First-principles data

Within transition-state theory on optB88-vdW//r2SCAN+rVV10, HfCl4 adsorbed on a full inhibitor layer of methanethiol (bound by MeSH + OH* → CH3S* + H2O; 3.3 per nm²), less one molecule per cell, on a-HfO2 with a surface OH coverage of 6.7 per nm² (1.19 nm² periodic slab, gas held at 10 Pa) (remark: not checked against measurements; one patch of a glass that a learned potential made; with estimated vibrations) is found to have a log10(θ) at adsorption-desorption equilibrium for the intact molecule, 250 °C, reactions ignored of 0.0.